Task: estimate the HSE06 result for a neutral Y vacancy (next to 4 Bi and 2 S) in Y5Bi4S (space group I4/m, tetragonal) (30-atom supercell).
Answer: electronic density of states near the Fermi level (within about 0.4 eV) 0.136 states/eV per atom

Task: estimate the r2SCAN+D3(BJ)-ATM+SOC result for the PdAuAl4(1 0 1) surface (space group P4/mmm, tetragonal) (13.7 Å slab).
Answer: E_vac − E_F 4.37 eV